DFT results

## an isolated pair of neutral Ge and W atoms, lowest electronic state found, relative to the separate atoms
scalar-relativistic r²SCAN results
remark: not checked against measurements
interaction energy (0.8 Å apart): 469.3 eV
interaction energy (0.9 Å apart): 285.2 eV

## isolated neutral K–In atom pair, lowest electronic state found, relative to the separate atoms
scalar-relativistic Hartree-Fock results
remark: not checked against measurements
interaction energy (0.25 Å apart): 9699.9 eV
interaction energy (0.3 Å apart): 6471.6 eV
interaction energy (0.35 Å apart): 4368.8 eV
interaction energy (0.4 Å apart): 3070.4 eV
interaction energy (0.45 Å apart): 2229.8 eV
interaction energy (0.5 Å apart): 1664.2 eV

## Mo–Mo pair (neutral atoms, isolated), lowest electronic state found, relative to the separate atoms
scalar-relativistic ωB97M-V results
remark: not checked against measurements
interaction energy (0.3 Å apart): 10529.1 eV
interaction energy (0.35 Å apart): 7159.4 eV
interaction energy (0.4 Å apart): 5082.2 eV
interaction energy (0.45 Å apart): 3561.7 eV
interaction energy (0.5 Å apart): 2562.9 eV
interaction energy (0.6 Å apart): 1441.4 eV

## isolated neutral Nb–Hf atom pair, lowest electronic state found, relative to the separate atoms
scalar-relativistic ωB97M-V results
remark: not checked against measurements
interaction energy (0.8 Å apart): 587.2 eV
interaction energy (0.9 Å apart): 352.3 eV
interaction energy (1 Å apart): 212.8 eV

## an isolated pair of neutral Mg and Si atoms, lowest electronic state found, relative to the separate atoms
scalar-relativistic PBE0 results
remark: not checked against measurements
interaction energy (0.8 Å apart): 103.8 eV
interaction energy (0.9 Å apart): 67.24 eV
interaction energy (1 Å apart): 45.72 eV
interaction energy (1.1 Å apart): 32.34 eV
interaction energy (1.2 Å apart): 23.51 eV
interaction energy (1.3 Å apart): 17.32 eV

## isolated neutral Na–Mn atom pair, lowest electronic state found, relative to the separate atoms
scalar-relativistic LDA results
remark: not checked against measurements
interaction energy (1.6 Å apart): 4.389 eV
interaction energy (1.8 Å apart): 2.023 eV
interaction energy (2 Å apart): 0.794 eV
interaction energy (2.2 Å apart): 0.134 eV
interaction energy (2.4 Å apart): -0.269 eV
interaction energy (2.6 Å apart): -0.306 eV

## an isolated pair of neutral Pd atoms, lowest electronic state found, relative to the separate atoms
scalar-relativistic PBE0 results
remark: not checked against measurements
interaction energy (0.8 Å apart): 570.3 eV
interaction energy (0.9 Å apart): 341.3 eV
interaction energy (1 Å apart): 212.3 eV
interaction energy (1.1 Å apart): 135.9 eV
interaction energy (1.2 Å apart): 87.34 eV
interaction energy (1.3 Å apart): 56.12 eV

## an isolated pair of neutral P and Pd atoms, lowest electronic state found, relative to the separate atoms
scalar-relativistic MP2 results
remark: not checked against measurements
interaction energy (0.25 Å apart): 7490.0 eV
interaction energy (0.3 Å apart): 4955.2 eV
interaction energy (0.35 Å apart): 3452.0 eV
interaction energy (0.4 Å apart): 2427.6 eV
interaction energy (0.45 Å apart): 1734.6 eV
interaction energy (0.5 Å apart): 1271.6 eV

## isolated neutral Co–Zn atom pair, lowest electronic state found, relative to the separate atoms
scalar-relativistic MP2 results
remark: not checked against measurements
interaction energy (0.3 Å apart): 5539.2 eV
interaction energy (0.7 Å apart): 391.2 eV
interaction energy (0.8 Å apart): 240.0 eV
interaction energy (0.9 Å apart): 146.5 eV
interaction energy (1 Å apart): 88.46 eV
interaction energy (1.1 Å apart): 55.27 eV

## isolated neutral Be–K atom pair, lowest electronic state found, relative to the separate atoms
scalar-relativistic PBE0 results
remark: not checked against measurements
interaction energy (2.2 Å apart): 1.162 eV
interaction energy (2.4 Å apart): 0.651 eV
interaction energy (2.6 Å apart): 0.226 eV
interaction energy (2.8 Å apart): -0.067 eV
interaction energy (3 Å apart): -0.222 eV

## isolated neutral Ne–Ge atom pair, lowest electronic state found, relative to the separate atoms
scalar-relativistic r²SCAN results
remark: not checked against measurements
interaction energy (1 Å apart): 49.02 eV
interaction energy (1.1 Å apart): 29.73 eV
interaction energy (1.2 Å apart): 18.37 eV
interaction energy (1.3 Å apart): 11.58 eV
interaction energy (1.4 Å apart): 7.432 eV
interaction energy (1.5 Å apart): 4.848 eV

## isolated neutral Hg–Pb atom pair, lowest electronic state found, relative to the separate atoms
scalar-relativistic Hartree-Fock results
remark: not checked against measurements
interaction energy (1 Å apart): 421.5 eV
interaction energy (1.1 Å apart): 273.8 eV

## an isolated pair of neutral Ni and Bi atoms, lowest electronic state found, relative to the separate atoms
scalar-relativistic ωB97M-V results
remark: not checked against measurements; lacks spin-orbit coupling, which matters here
interaction energy (1.6 Å apart): 12.12 eV
interaction energy (1.8 Å apart): 3.769 eV
interaction energy (2 Å apart): 0.117 eV
interaction energy (2.2 Å apart): -1.337 eV

## isolated neutral In–I atom pair, lowest electronic state found, relative to the separate atoms
scalar-relativistic CCSD(T) results
remark: not checked against measurements
interaction energy (1.4 Å apart): 54.48 eV
interaction energy (1.5 Å apart): 36.26 eV
interaction energy (1.6 Å apart): 23.91 eV
interaction energy (1.8 Å apart): 9.383 eV
interaction energy (2 Å apart): 2.229 eV
interaction energy (2.2 Å apart): -1.248 eV

## isolated neutral Ag–Os atom pair, lowest electronic state found, relative to the separate atoms
scalar-relativistic ωB97M-V results
remark: not checked against measurements; lacks spin-orbit coupling, which matters here
interaction energy (1.1 Å apart): 162.3 eV
interaction energy (1.2 Å apart): 103.4 eV
interaction energy (1.3 Å apart): 66.55 eV
interaction energy (1.4 Å apart): 43.06 eV
interaction energy (1.5 Å apart): 27.99 eV
interaction energy (1.6 Å apart): 18.32 eV

## isolated neutral Cu–I atom pair, lowest electronic state found, relative to the separate atoms
scalar-relativistic r²SCAN results
remark: not checked against measurements
interaction energy (0.7 Å apart): 717.5 eV
interaction energy (0.8 Å apart): 435.3 eV
interaction energy (0.9 Å apart): 262.5 eV
interaction energy (1 Å apart): 158.7 eV
interaction energy (1.1 Å apart): 97.14 eV
interaction energy (1.2 Å apart): 60.15 eV

## an isolated pair of neutral Pd and W atoms, lowest electronic state found, relative to the separate atoms
scalar-relativistic CCSD(T) results
remark: not checked against measurements
interaction energy (0.4 Å apart): 7669.8 eV
interaction energy (0.45 Å apart): 5303.2 eV
interaction energy (0.5 Å apart): 3738.9 eV
interaction energy (0.6 Å apart): 2007.4 eV
interaction energy (0.7 Å apart): 1145.2 eV
interaction energy (0.8 Å apart): 665.2 eV

## an isolated pair of neutral Cu and Cd atoms, lowest electronic state found, relative to the separate atoms
scalar-relativistic Hartree-Fock results
remark: not checked against measurements
interaction energy (1.3 Å apart): 42.72 eV
interaction energy (1.4 Å apart): 27.61 eV
interaction energy (1.5 Å apart): 18.00 eV
interaction energy (1.6 Å apart): 11.82 eV
interaction energy (1.8 Å apart): 5.169 eV
interaction energy (2 Å apart): 2.282 eV

## isolated neutral I–Tl atom pair, lowest electronic state found, relative to the separate atoms
scalar-relativistic LDA results
remark: not checked against measurements
interaction energy (0.9 Å apart): 578.9 eV
interaction energy (1 Å apart): 366.3 eV
interaction energy (1.1 Å apart): 233.7 eV

## isolated neutral Ga–Rh atom pair, lowest electronic state found, relative to the separate atoms
scalar-relativistic PBE0 results
remark: not checked against measurements
interaction energy (0.3 Å apart): 8747.6 eV
interaction energy (0.35 Å apart): 5859.7 eV
interaction energy (0.4 Å apart): 4065.9 eV
interaction energy (0.45 Å apart): 2932.8 eV
interaction energy (0.5 Å apart): 2122.0 eV
interaction energy (0.6 Å apart): 1107.8 eV

## isolated neutral Be–Cr atom pair, lowest electronic state found, relative to the separate atoms
scalar-relativistic MP2 results
remark: not checked against measurements
interaction energy (1.3 Å apart): 6.897 eV
interaction energy (1.4 Å apart): 5.283 eV
interaction energy (1.5 Å apart): 4.120 eV
interaction energy (1.6 Å apart): 2.701 eV
interaction energy (1.8 Å apart): 0.885 eV
interaction energy (2 Å apart): 0.012 eV

## isolated neutral Mg–Ni atom pair, lowest electronic state found, relative to the separate atoms
scalar-relativistic MP2 results
remark: not checked against measurements
interaction energy (0.45 Å apart): 903.5 eV
interaction energy (0.5 Å apart): 663.3 eV
interaction energy (0.6 Å apart): 381.2 eV
interaction energy (0.7 Å apart): 232.1 eV
interaction energy (0.8 Å apart): 141.7 eV
interaction energy (0.9 Å apart): 84.93 eV

## an isolated pair of neutral Y and I atoms, lowest electronic state found, relative to the separate atoms
scalar-relativistic Hartree-Fock results
remark: not checked against measurements
interaction energy (0.8 Å apart): 626.6 eV
interaction energy (0.9 Å apart): 400.2 eV
interaction energy (1 Å apart): 268.3 eV
interaction energy (1.1 Å apart): 185.4 eV
interaction energy (1.2 Å apart): 129.9 eV
interaction energy (1.3 Å apart): 91.19 eV

## an isolated pair of neutral Cl and Ba atoms, lowest electronic state found, relative to the separate atoms
scalar-relativistic r²SCAN results
remark: not checked against measurements
interaction energy (1.2 Å apart): 82.22 eV
interaction energy (1.3 Å apart): 55.97 eV
interaction energy (1.4 Å apart): 37.83 eV
interaction energy (1.5 Å apart): 25.18 eV
interaction energy (1.6 Å apart): 16.14 eV
interaction energy (1.8 Å apart): 5.127 eV

## isolated neutral Be–Cl atom pair, lowest electronic state found, relative to the separate atoms
scalar-relativistic PBE0 results
remark: not checked against measurements
interaction energy (1.3 Å apart): 1.260 eV
interaction energy (1.4 Å apart): -1.367 eV
interaction energy (1.5 Å apart): -2.930 eV

## isolated neutral Os–Au atom pair, lowest electronic state found, relative to the separate atoms
scalar-relativistic PBE0 results
remark: not checked against measurements
interaction energy (0.45 Å apart): 7867.8 eV
interaction energy (0.5 Å apart): 5480.3 eV
interaction energy (0.6 Å apart): 2807.6 eV
interaction energy (0.7 Å apart): 1553.8 eV
interaction energy (0.8 Å apart): 896.3 eV
interaction energy (0.9 Å apart): 532.1 eV

## isolated neutral Ca–Sn atom pair, lowest electronic state found, relative to the separate atoms
scalar-relativistic PBE0 results
remark: not checked against measurements
interaction energy (0.6 Å apart): 1013.1 eV
interaction energy (0.7 Å apart): 592.0 eV
interaction energy (0.8 Å apart): 365.3 eV
interaction energy (0.9 Å apart): 237.8 eV
interaction energy (1 Å apart): 160.5 eV
interaction energy (1.1 Å apart): 110.4 eV

## an isolated pair of neutral Si and Hg atoms, lowest electronic state found, relative to the separate atoms
scalar-relativistic Hartree-Fock results
remark: not checked against measurements
interaction energy (1.2 Å apart): 56.19 eV
interaction energy (1.3 Å apart): 37.05 eV
interaction energy (1.4 Å apart): 24.70 eV
interaction energy (1.5 Å apart): 16.55 eV
interaction energy (1.6 Å apart): 11.09 eV
interaction energy (1.8 Å apart): 4.888 eV

## an isolated pair of neutral Ar and Cr atoms, lowest electronic state found, relative to the separate atoms
scalar-relativistic Hartree-Fock results
remark: not checked against measurements
interaction energy (1.8 Å apart): 4.818 eV
interaction energy (2 Å apart): 2.440 eV
interaction energy (2.2 Å apart): 1.325 eV
interaction energy (2.4 Å apart): 0.782 eV
interaction energy (2.6 Å apart): 0.497 eV
interaction energy (2.8 Å apart): 0.332 eV

## isolated neutral He–Ba atom pair, lowest electronic state found, relative to the separate atoms
scalar-relativistic CCSD(T) results
remark: not checked against measurements
interaction energy (1.4 Å apart): 8.860 eV
interaction energy (1.5 Å apart): 6.404 eV
interaction energy (1.6 Å apart): 4.614 eV
interaction energy (1.8 Å apart): 2.402 eV
interaction energy (2 Å apart): 1.296 eV
interaction energy (2.2 Å apart): 0.758 eV

## an isolated pair of neutral S and Ar atoms, lowest electronic state found, relative to the separate atoms
scalar-relativistic LDA results
remark: not checked against measurements
interaction energy (1.6 Å apart): 4.361 eV
interaction energy (1.8 Å apart): 1.583 eV
interaction energy (2 Å apart): 0.672 eV
interaction energy (2.2 Å apart): 0.513 eV
interaction energy (2.4 Å apart): 0.319 eV
interaction energy (2.6 Å apart): 0.051 eV

## isolated neutral Te–I atom pair, lowest electronic state found, relative to the separate atoms
scalar-relativistic ωB97M-V results
remark: not checked against measurements
interaction energy (0.8 Å apart): 793.4 eV
interaction energy (0.9 Å apart): 507.0 eV
interaction energy (1 Å apart): 326.3 eV
interaction energy (1.1 Å apart): 214.4 eV
interaction energy (1.2 Å apart): 144.3 eV
interaction energy (1.3 Å apart): 98.91 eV